Computed values

Crystal & Symmetry & Case & Method & Remark & Defect formation energy [eV] \\
\hline
Tl$_3$In$_2$I$_5$ & #12 & neutral native I interstitial (I$_{\mathrm{i}}$), 30-site supercell, all Δμ = 0 relative to the elemental phases & HSE06 & doubtful: it includes the strain energy of another functional's geometry & 0.94 \\
Zr$_4$Ru & #87 & neutral Ru-on-Zr antisite (Ru$_{\mathrm{Zr}}$), in the ruthenium-rich limit, using a cell of 25 atoms & PBEsol & - & -0.10 \\
InGa7Se5S3 & P3m1 & neutral Ga interstitial, 48-atom cell, from the pure elements & HSE06+D3(BJ) & doubtful: it includes the strain energy of another functional's geometry & 2.02 \\
C15 YbPt$_2$ & - & neutral Pt-site vacancy (V$_{\mathrm{Pt}}$), in the ytterbium-rich limit, using a cell of 24 atoms & r²SCAN & doubtful & 0.88 \\
ZrCu$_6$Ga$_6$ & #12 & neutral Ga-site vacancy (V$_{\mathrm{Ga}}$) (site 1 of 3), 26-site supercell, all Δμ = 0 relative to the elemental phases & PBEsol & - & 1.91 \\
Au$_3$In$_5$Sn & #156 & neutral In-site vacancy (V$_{\mathrm{In}}$) (site 4 of 5), 36-site supercell, all Δμ = 0 relative to the elemental phases & PBEsol & - & 0.96 \\
Zr3Pd2Zn & P4mm & neutral Pd vacancy (13-fold site), 24-atom cell, from the pure elements & PBEsol & - & 2.10 \\
InAlPSb & #8 & neutral Al-site vacancy (V$_{\mathrm{Al}}$) (site 3 of 4), 32-site supercell, all Δμ = 0 relative to the elemental phases & SCAN & doubtful: it includes the strain energy of another functional's geometry & 2.88 \\
In$_3$Al$_3$P$_2$As$_4$ & #21 & neutral Al-site vacancy (V$_{\mathrm{Al}}$) (next to 4 As), 24-site supercell, all Δμ = 0 relative to the elemental phases & HSE06 & doubtful: it includes the strain energy of another functional's geometry & 4.78 \\
LMP & #63 & neutral O-site vacancy (V$_{\mathrm{O}}$) (3-fold site), 28-site supercell, all Δμ = 0 relative to the elemental phases & mBEEF & not the ground state; doubtful: it includes the strain energy of another functional's geometry & 5.05 \\
Zr$_2$NbPt$_9$ & #123 & neutral Nb-on-Zr antisite (Nb$_{\mathrm{Zr}}$), 24-site supercell, all Δμ = 0 relative to the elemental phases & HSE06 & doubtful: it includes the strain energy of another functional's geometry & 2.48 \\
Hf$_3$Zr$_2$N$_5$ & #8 & neutral Zr-site vacancy (V$_{\mathrm{Zr}}$) (site 1 of 2), 30-site supercell, all Δμ = 0 relative to the elemental phases & HSE06 & doubtful: it includes the strain energy of another functional's geometry & 3.12 \\
Hg$_4$SSe$_2$Te & #121 & neutral S-site vacancy (V$_{\mathrm{S}}$), 32-site supercell, all Δμ = 0 relative to the elemental phases & r²SCAN & - & 2.02 \\
CaCu$_2$GaGe & #44 & neutral Cu-on-Ge antisite (Cu$_{\mathrm{Ge}}$), 25-site supercell, all Δμ = 0 relative to the elemental phases & MS-PBEl & doubtful: it includes the strain energy of another functional's geometry & 1.02 \\
Sc6ZnIn & P4/mmm & neutral Sc vacancy (next to 4 In and 8 Sc), 32-atom cell, from the pure elements & GAM & doubtful: it includes the strain energy of another functional's geometry & 2.48 \\
NbRu$_3$Si$_2$ & #123 & neutral Nb-on-Ru antisite (Nb$_{\mathrm{Ru}}$) (13-fold site), 24-site supercell, all Δμ = 0 relative to the elemental phases & HSE06 & doubtful: it includes the strain energy of another functional's geometry & 1.61 \\
LaGaOSe$_2$ & #29 & neutral O-site vacancy (V$_{\mathrm{O}}$), 40-site supercell, all Δμ = 0 relative to the elemental phases & r²SCAN & - & 5.89 \\
LaY$_2$AlC & #123 & neutral La-site vacancy (V$_{\mathrm{La}}$), 40-site supercell, all Δμ = 0 relative to the elemental phases & PBEsol & - & 3.32 \\
In$_3$GaAl$_4$As$_8$ & #6 & neutral Al-site vacancy (V$_{\mathrm{Al}}$) (site 1 of 4), 32-site supercell, all Δμ = 0 relative to the elemental phases & r²SCAN & - & 4.28 \\
InSb$_2$Te$_4$ & - & neutral Te-on-In antisite (Te$_{\mathrm{In}}$) in a sheet, 28-site supercell, all Δμ = 0 relative to the elemental phases & MACE-MPA-0 (machine-learned potential) & doubtful & 0.98 \\
Ga$_7$P$_3$Sb$_4$ & #8 & neutral P-on-Ga antisite (P$_{\mathrm{Ga}}$) (site 4 of 7), 42-site supercell, all Δμ = 0 relative to the elemental phases & AM05 & doubtful: it includes the strain energy of another functional's geometry & 1.87 \\
Ba2FeBiO6 & I4/mmm & neutral H interstitial, 30-atom cell, from the pure elements & vdW-DF2 & not the ground state; doubtful: it includes the strain energy of another functional's geometry & 0.25 \\
Fe3Co3Pt2Ni2 & P4mm & neutral Fe vacancy (site 2 of 3), 40-atom cell, from the pure elements & PET-OMat-S (machine-learned potential) & - & 1.79 \\
Co$_4$Ni$_3$Ag & #10 & neutral Ni-on-Ag antisite (Ni$_{\mathrm{Ag}}$), 32-site supercell, all Δμ = 0 relative to the elemental phases & r²SCAN+rVV10 & - & -1.24 \\
Fe3Al & Fm-3m & neutral O interstitial, 32-atom cell, Al-rich & BEEF-vdW & doubtful: it includes the strain energy of another functional's geometry & -0.88 \\
TiNbO$_4$ & #8 & neutral O-site vacancy (V$_{\mathrm{O}}$) (site 7 of 9), 36-site supercell, all Δμ = 0 relative to the elemental phases & HSE06 & doubtful: it includes the strain energy of another functional's geometry & 5.99 \\
RuFeTe4 & P2/m & neutral Ru vacancy, 24-atom cell, from the pure elements & WC & doubtful: it includes the strain energy of another functional's geometry & 1.76 \\
Cd$_3$ZnSe$_4$ & #215 & neutral Se-site vacancy (V$_{\mathrm{Se}}$), 32-site supercell, all Δμ = 0 relative to the elemental phases & r²SCAN & - & 2.84 \\
Sn$_4$GeSi$_3$ & #38 & neutral Ge-on-Si antisite (Ge$_{\mathrm{Si}}$) (next to 2 Si and 2 Sn), 32-site supercell, all Δμ = 0 relative to the elemental phases & r²SCAN & - & -0.11 \\
YGa$_4$Al & #51 & neutral Al-on-Ga antisite (Al$_{\mathrm{Ga}}$) (next to 1 Al, 8 Ga and 3 Y), 48-site supercell, all Δμ = 0 relative to the elemental phases & PET-OMAD-S (machine-learned potential) & - & 0.10 \\
FeAl$_2$ & #227 & neutral Fe-site vacancy (V$_{\mathrm{Fe}}$), in the aluminum-rich limit, using a cell of 24 atoms & SCAN+rVV10 & doubtful: it includes the strain energy of another functional's geometry & -0.38 \\
Zr$_3$Nb$_2$N$_5$ & #12 & neutral interstitial H (H$_{\mathrm{i}}$), 30-site supercell, all Δμ = 0 relative to the elemental phases & PBEsol & - & 1.42 \\